{"formula": "cubic TiMnRuAl", "sg": "F-43m, no. 216", "case": "all spins aligned parallel", "xc": "BLYP", "largest spin moment on one atom [μB]": 1.890}
{"formula": "rhombohedral Mn3Sn2Se2", "sg": "R-3m, no. 166", "case": "antiferromagnetic order between adjacent (0001) planes", "xc": "DFT-PBEsol", "density [g/cm³]": 7.857, "mean distance to the nearest neighbour [Å]": 2.449}
{"formula": "cubic LiCu3", "sg": "Pm-3m, no. 221", "xc": "WC", "density of states within about 0.2 eV of the Fermi level [states/eV per atom]": 0.309, "mean Fermi velocity [10⁵ m/s]": 7.789, "shear modulus (Hill average) [GPa]": 44.68, "Young's modulus (Hill average) [GPa]": 118.6, "elastic constant C11 [GPa]": 140.6, "elastic constant C12 [GPa]": 100.9}
{"formula": "orthorhombic CoNiCu3", "sg": "Fmm2, no. 42", "case": "I4mm configuration", "xc": "DFT (r2SCAN)", "volume [Å³/atom]": 11.1}